DFT results

formula; symmetry; theory; result
orthorhombic Al7Cu5Hf; Imm2; DFT-r2SCAN; "interband contribution to ε_2 at 3 eV 20; interband contribution to ε_2 at 5 eV 7.7"
Ti4Ir5Al; P4/mmm; DFT-r2SCAN; "interband contribution to ε_2 at 0.5 eV 69; interband contribution to ε_2 at 0.75 eV 35; interband contribution to ε_2 at 1 eV 27; interband contribution to ε_2 at 1.25 eV 14; interband contribution to ε_2 at 1.5 eV 11; interband contribution to ε_2 at 2 eV 16"
orthorhombic ZnIrLa3; Fmmm; DFT-r2SCAN; "interband contribution to ε_2 at 0.5 eV 77; interband contribution to ε_2 at 0.75 eV 64; interband contribution to ε_2 at 1 eV 46; interband contribution to ε_2 at 1.25 eV 35; interband contribution to ε_2 at 1.5 eV 33; interband contribution to ε_2 at 2 eV 21"
monoclinic AlSc6As2Se3; C2/m; DFT-r2SCAN; "interband contribution to ε_2 at 3 eV 8.6; interband contribution to ε_2 at 5 eV 8.5"
Ti3PdN; I4/mcm; DFT-r2SCAN; "interband contribution to ε_2 at 3 eV 15; interband contribution to ε_2 at 5 eV 9.5"
hexagonal Cu4Sc3Si2; P-62m; DFT-r2SCAN; "interband contribution to ε_2 at 0.5 eV 23; interband contribution to ε_2 at 0.75 eV 17; interband contribution to ε_2 at 1 eV 24; interband contribution to ε_2 at 1.25 eV 20; interband contribution to ε_2 at 1.5 eV 20; interband contribution to ε_2 at 2 eV 20"
Ca2SnBiN; P4/mmm; DFT-r2SCAN; "interband contribution to ε_2 at 3 eV 9.1; interband contribution to ε_2 at 5 eV 7.7"
cubic RuMn; Pm-3m; DFT-r2SCAN; "interband contribution to ε_2 at 3 eV 22; interband contribution to ε_2 at 5 eV 10"
monoclinic PtCa2Sb; P2_1/m; r2SCAN+rVV10; "interband contribution to ε_2 at 3 eV 8.1; interband contribution to ε_2 at 5 eV 6.0"
La2CoAu; Amm2; DFT-r2SCAN; "interband contribution to ε_2 at 0.5 eV 43; interband contribution to ε_2 at 0.75 eV 39; interband contribution to ε_2 at 1 eV 35; interband contribution to ε_2 at 1.25 eV 27; interband contribution to ε_2 at 1.5 eV 26; interband contribution to ε_2 at 2 eV 19"
tetragonal Al4CuFe3; P4/mmm; DFT-r2SCAN; "interband contribution to ε_2 at 0.5 eV 72; interband contribution to ε_2 at 0.75 eV 53; interband contribution to ε_2 at 1 eV 35; interband contribution to ε_2 at 1.25 eV 23; interband contribution to ε_2 at 1.5 eV 22; interband contribution to ε_2 at 2 eV 18"
tetragonal AuCu2Y3; P4/mmm; DFT-r2SCAN; "interband contribution to ε_2 at 0.5 eV 58; interband contribution to ε_2 at 0.75 eV 47; interband contribution to ε_2 at 1 eV 33; interband contribution to ε_2 at 1.25 eV 14; interband contribution to ε_2 at 1.5 eV 7.0; interband contribution to ε_2 at 2 eV 5.5"
hexagonal Ru3NdB2; P6/mmm; DFT-r2SCAN; "interband contribution to ε_2 at 0.5 eV 55; interband contribution to ε_2 at 0.75 eV 58; interband contribution to ε_2 at 1 eV 56; interband contribution to ε_2 at 1.25 eV 39; interband contribution to ε_2 at 1.5 eV 19; interband contribution to ε_2 at 2 eV 14"
Ba2Pt2Ge; C2/c; DFT-r2SCAN; "interband contribution to ε_2 at 0.5 eV 41; interband contribution to ε_2 at 0.75 eV 28; interband contribution to ε_2 at 1 eV 23; interband contribution to ε_2 at 1.25 eV 27; interband contribution to ε_2 at 1.5 eV 22; interband contribution to ε_2 at 2 eV 14"
trigonal IrNi2Te6; P-31m; r2SCAN+rVV10; "interband contribution to ε_2 at 0.5 eV 42; interband contribution to ε_2 at 0.75 eV 33; interband contribution to ε_2 at 1 eV 29; interband contribution to ε_2 at 1.25 eV 29; interband contribution to ε_2 at 1.5 eV 26; interband contribution to ε_2 at 2 eV 20"
tetragonal Zr3La; P4/mmm; DFT-r2SCAN; "interband contribution to ε_2 at 0.5 eV 74; interband contribution to ε_2 at 0.75 eV 46; interband contribution to ε_2 at 1 eV 48; interband contribution to ε_2 at 1.25 eV 49; interband contribution to ε_2 at 1.5 eV 39; interband contribution to ε_2 at 2 eV 21"
YAg4Ga2; Cmmm; DFT-r2SCAN; "interband contribution to ε_2 at 3 eV 7.3; interband contribution to ε_2 at 5 eV 7.4"
tetragonal Au2RhMg3; P4/mmm; DFT-r2SCAN; "interband contribution to ε_2 at 0.5 eV 82; interband contribution to ε_2 at 0.75 eV 74; interband contribution to ε_2 at 1 eV 40; interband contribution to ε_2 at 1.25 eV 26; interband contribution to ε_2 at 1.5 eV 23; interband contribution to ε_2 at 2 eV 11"
tetragonal Zn2CuHf3; P4/mmm; DFT-r2SCAN; "interband contribution to ε_2 at 0.5 eV 39; interband contribution to ε_2 at 0.75 eV 33; interband contribution to ε_2 at 1 eV 30; interband contribution to ε_2 at 1.25 eV 26; interband contribution to ε_2 at 1.5 eV 23; interband contribution to ε_2 at 2 eV 24"
hexagonal Pd3Mg2Sr; P6/mmm; DFT-r2SCAN; "interband contribution to ε_2 at 0.5 eV 21; interband contribution to ε_2 at 0.75 eV 13; interband contribution to ε_2 at 1 eV 19; interband contribution to ε_2 at 1.25 eV 36; interband contribution to ε_2 at 1.5 eV 25; interband contribution to ε_2 at 2 eV 9.4"
orthorhombic AuLaCaSi3; Fmmm; DFT-r2SCAN; "interband contribution to ε_2 at 0.5 eV 19; interband contribution to ε_2 at 0.75 eV 17; interband contribution to ε_2 at 1 eV 11; interband contribution to ε_2 at 1.25 eV 13; interband contribution to ε_2 at 1.5 eV 15; interband contribution to ε_2 at 2 eV 17"
orthorhombic Ga2Cu2Sc; Immm; DFT-r2SCAN; "interband contribution to ε_2 at 0.5 eV 43; interband contribution to ε_2 at 0.75 eV 58; interband contribution to ε_2 at 1 eV 31; interband contribution to ε_2 at 1.25 eV 27; interband contribution to ε_2 at 1.5 eV 19; interband contribution to ε_2 at 2 eV 12"
tetragonal Cu4TlS3; P4/mmm; DFT-r2SCAN; "interband contribution to ε_2 at 0.5 eV 2.6; interband contribution to ε_2 at 0.75 eV 2.5; interband contribution to ε_2 at 1 eV 3.5; interband contribution to ε_2 at 1.25 eV 2.8; interband contribution to ε_2 at 1.5 eV 4.3; interband contribution to ε_2 at 2 eV 3.2"
rhombohedral Y8Sb4AsSe3; R-3m; r2SCAN+rVV10; "interband contribution to ε_2 at 3 eV 9.5; interband contribution to ε_2 at 5 eV 8.5"
orthorhombic NiSc3; Pnma; DFT-r2SCAN; "interband contribution to ε_2 at 0.5 eV 41; interband contribution to ε_2 at 0.75 eV 30; interband contribution to ε_2 at 1 eV 28; interband contribution to ε_2 at 1.25 eV 28; interband contribution to ε_2 at 1.5 eV 25; interband contribution to ε_2 at 2 eV 19"
tetragonal ZnPtRuNb; I-4m2; DFT-r2SCAN; "interband contribution to ε_2 at 3 eV 27; interband contribution to ε_2 at 5 eV 9.2"
tetragonal CuRhMnMg; I-4m2; DFT-r2SCAN; "interband contribution to ε_2 at 0.5 eV 62; interband contribution to ε_2 at 0.75 eV 51; interband contribution to ε_2 at 1 eV 57; interband contribution to ε_2 at 1.25 eV 41; interband contribution to ε_2 at 1.5 eV 32; interband contribution to ε_2 at 2 eV 21"
CaAu3Ga4; P4/mmm; DFT-r2SCAN; "interband contribution to ε_2 at 0.5 eV 49; interband contribution to ε_2 at 0.75 eV 53; interband contribution to ε_2 at 1 eV 41; interband contribution to ε_2 at 1.25 eV 31; interband contribution to ε_2 at 1.5 eV 22; interband contribution to ε_2 at 2 eV 14"
tetragonal SnIn4Mg5; P4/mmm; DFT-r2SCAN; "interband contribution to ε_2 at 0.5 eV 37; interband contribution to ε_2 at 0.75 eV 17; interband contribution to ε_2 at 1 eV 24; interband contribution to ε_2 at 1.25 eV 27; interband contribution to ε_2 at 1.5 eV 13; interband contribution to ε_2 at 2 eV 34"
orthorhombic AlIn2Y3; Cmmm; DFT-r2SCAN; "interband contribution to ε_2 at 0.5 eV 9.2; interband contribution to ε_2 at 0.75 eV 14; interband contribution to ε_2 at 1 eV 29; interband contribution to ε_2 at 1.25 eV 43; interband contribution to ε_2 at 1.5 eV 37; interband contribution to ε_2 at 2 eV 26"
YZrIn2; P4/mmm; DFT-r2SCAN; "interband contribution to ε_2 at 0.5 eV 33; interband contribution to ε_2 at 0.75 eV 26; interband contribution to ε_2 at 1 eV 17; interband contribution to ε_2 at 1.25 eV 17; interband contribution to ε_2 at 1.5 eV 15; interband contribution to ε_2 at 2 eV 18"
Sr2Ni2Cu; Immm; DFT-r2SCAN; "interband contribution to ε_2 at 0.5 eV 41; interband contribution to ε_2 at 0.75 eV 35; interband contribution to ε_2 at 1 eV 24; interband contribution to ε_2 at 1.25 eV 22; interband contribution to ε_2 at 1.5 eV 17; interband contribution to ε_2 at 2 eV 13"